According to DFT (PBEsol), neutral antisite Mn on the Co sublattice (next to 4 B, 7 Co and 4 Mn) in orthorhombic MnCo3B2 (Fmm2) (36-atom cell, from the pure elements) has a defect formation enthalpy ΔH_f of -0.15 eV.
According to r2SCAN meta-GGA, a neutral Pd-site vacancy (site 2 of 3) in tetragonal Mg4NbPd5 (P4/mmm) (40-atom cell, from the pure elements) has a defect formation enthalpy ΔH_f of 2.37 eV.
According to BEEF-vdW, a neutral W-on-Mo antisite in WMoCrC3 (P3m1) (24-atom cell, from the pure elements) (remark: doubtful: it includes the strain energy of another functional's geometry) has a defect formation enthalpy ΔH_f of -0.01 eV.
According to r2SCAN meta-GGA, a neutral Se vacancy (site 4 of 5) in Pb2Se5 (P1) (35-atom cell, Pb-rich) has a defect formation enthalpy ΔH_f of -0.01 eV.
At the HSE06 hybrid DFT level, a neutral La-site vacancy (13-fold site) in monoclinic MgLa2Y (C2/m) (32-atom cell, from the pure elements) (remark: doubtful: it includes the strain energy of another functional's geometry) shows a defect formation enthalpy ΔH_f of 1.90 eV.
At the DFT-LDA level, neutral antisite Se on the S sublattice (next to 6 Cd) in trigonal Cd2SnS2Se (P3m1) (24-atom cell, from the pure elements) (remark: doubtful: it includes the strain energy of another functional's geometry) shows a defect formation enthalpy ΔH_f of 0.12 eV.
At the HSE06 hybrid DFT level, a neutral interstitial Kr atom in trigonal CaTlSbCl6 (P312) (27-atom cell, from the pure elements) (remark: doubtful: it includes the strain energy of another functional's geometry) shows a defect formation enthalpy ΔH_f of 0.98 eV.
At the DFT-LDA level, a neutral Ga vacancy (site 6 of 6) in InGa6P2As5 (Cm) (42-atom cell, from the pure elements) (remark: doubtful: it includes the strain energy of another functional's geometry) shows a defect formation enthalpy ΔH_f of 3.40 eV.
At the r²SCAN+D3(BJ) level, a neutral F-site vacancy in tetragonal Sr2Cu2SSeF2 (P4mm) (32-atom cell, from the pure elements) (remark: doubtful: it includes the strain energy of another functional's geometry) shows a defect formation enthalpy ΔH_f of 6.88 eV.
According to r2SCAN meta-GGA, neutral antisite P on the Fe sublattice in grattarolaite (Fe3PO7) (33-atom cell, from the pure elements) (remark: not the ground state; doubtful) has a defect formation enthalpy ΔH_f of -1.81 eV.
According to r2SCAN meta-GGA, a neutral Ru-on-V antisite in NbVRu2 (P4/mmm) (32-atom cell, from the pure elements) has a defect formation enthalpy ΔH_f of 2.17 eV.
According to rSCAN, a neutral Pb-on-Sn antisite in PbSn2Te3 (Immm) (30-atom cell, from the pure elements) (remark: doubtful: it includes the strain energy of another functional's geometry) has a defect formation enthalpy ΔH_f of -0.57 eV.
At the r²SCAN+rVV10 level, a neutral Al vacancy (site 1 of 4) in Rh2Ni5Al7 (P2/m) (28-atom cell, from the pure elements) (remark: doubtful: it includes the strain energy of another functional's geometry) shows a defect formation enthalpy ΔH_f of 2.87 eV.
According to DFT-LDA, a neutral Pd-site vacancy in tetragonal ZrIr2Pd (P4/mmm) (32-atom cell, from the pure elements) (remark: doubtful: it includes the strain energy of another functional's geometry) has a defect formation enthalpy ΔH_f of 3.04 eV.
At the HSE06 hybrid DFT level, neutral antisite Ni on the Al sublattice in tetragonal Hf4NiAl (P4/mcc) (24-atom cell, from the pure elements) (remark: doubtful: it includes the strain energy of another functional's geometry) shows a defect formation enthalpy ΔH_f of 0.51 eV.
According to HSE06 hybrid DFT, a neutral Ti-site vacancy (site 1 of 4) in monoclinic Ti4Pt4Ge3Si (Cm) (36-atom cell, from the pure elements) (remark: doubtful: it includes the strain energy of another functional's geometry) has a defect formation enthalpy ΔH_f of 5.04 eV.
At the MACE-MPA-0 (machine-learned potential) level, a neutral interstitial Co atom in 4H-carborundum (P6_3mc) (72-atom cell, from the pure elements) shows a defect formation enthalpy ΔH_f of 4.18 eV.
At the r2SCAN meta-GGA level, a neutral Si-site vacancy (site 2 of 11) in monoclinic Ge4Si11C (Cm) (32-atom cell, from the pure elements) (remark: doubtful: it includes the strain energy of another functional's geometry) shows a defect formation enthalpy ΔH_f of 2.90 eV.
At the DFT (PBEsol) level, a neutral S-site vacancy in cubic Mn2GeS4 (Fd-3m) (28-atom cell, from the pure elements) (remark: doubtful) shows a defect formation enthalpy ΔH_f of 1.46 eV.
According to HSE06 hybrid DFT, a neutral O-site vacancy (4-fold site) in tetragonal perovskite SrNbO3 (I4/mcm) (40-atom cell, from the pure elements) (remark: doubtful: it includes the strain energy of another functional's geometry) has a defect formation enthalpy ΔH_f of 6.11 eV.
According to MACE-MPA-0 (machine-learned potential), a neutral Te-site vacancy (4-fold site) in monoclinic Hf2Sn2S5Te3 (Cm) (36-atom cell, from the pure elements) has a defect formation enthalpy ΔH_f of 0.42 eV.
According to DFT-LDA, a neutral C interstitial in U3As4 (I-43d) (28-atom cell, As-rich) (remark: doubtful: it includes the strain energy of another functional's geometry) has a defect formation enthalpy ΔH_f of 1.62 eV.
According to PET-OMat-S (machine-learned potential), a neutral Na-on-Ir antisite in NaBaIrH6 (F-43m) (72-atom cell, from the pure elements) has a defect formation enthalpy ΔH_f of 5.06 eV.
According to MACE-MPA-0 (machine-learned potential), a neutral Ni vacancy in Nb3Ni2 (I4/mmm) (25-atom cell, Nb-rich) has a defect formation enthalpy ΔH_f of 1.38 eV.
At the SG4 level, a neutral As vacancy in Cs2Cd2AsBi (P4mm) (24-atom cell, from the pure elements) (remark: doubtful: it includes the strain energy of another functional's geometry) shows a defect formation enthalpy ΔH_f of 1.83 eV.
According to r²SCAN+D3(BJ), a neutral Ge-on-Si antisite (site 1 of 6) in SnSi3C2Ge2 (P3m1) (48-atom cell, from the pure elements) has a defect formation enthalpy ΔH_f of 0.53 eV.
At the vdW-DF3-opt2 level, a neutral Nb vacancy in TiNbZn4 (F-43m) (24-atom cell, from the pure elements) (remark: doubtful: it includes the strain energy of another functional's geometry) shows a defect formation enthalpy ΔH_f of 1.78 eV.
According to HSE06 hybrid DFT, a neutral Zr-on-Zn antisite in Sc2ZrZn (P4/mmm) (32-atom cell, from the pure elements) (remark: doubtful: it includes the strain energy of another functional's geometry) has a defect formation enthalpy ΔH_f of 2.68 eV.
At the r2SCAN meta-GGA level, a neutral Ir self-interstitial in monoclinic Rh3IrGe4 (Pm) (32-atom cell, from the pure elements) shows a defect formation enthalpy ΔH_f of 2.15 eV.
According to HSE06 hybrid DFT, a neutral La vacancy (next to 4 S, 1 Se and 4 Te) in a sheet of La2SeSTe4 (32-atom cell, from the pure elements) (remark: doubtful: it includes the strain energy of another functional's geometry) has a defect formation enthalpy ΔH_f of 7.57 eV.
At the r2SCAN meta-GGA level, a neutral O interstitial in Sc2MnPd9 (P4/mmm) (24-atom cell, from the pure elements) shows a defect formation enthalpy ΔH_f of -0.96 eV.
At the r²SCAN+SOC level, a neutral Te-site vacancy (site 1 of 2) in orthorhombic Sc5Te2 (Cmcm) (28-atom cell, Sc-rich) (remark: doubtful: it includes the strain energy of another functional's geometry) shows a defect formation enthalpy ΔH_f of 1.33 eV.